formula; symmetry; case; method; volume [Å³ per atom]
PbHgSSe; P3m1; -; PBEsol; 32.2
HfTa4C5; Immm; -1% uniaxial strain along [001]; PBE; 11.4